DFT results

Ba(NH3)2Se2 (P-1) / r2SCAN+rVV10 / electrons per atom (filled shells, Se 4p) 4.7 / band centre from the valence band top (filled shells, Se 4p) -1.94 eV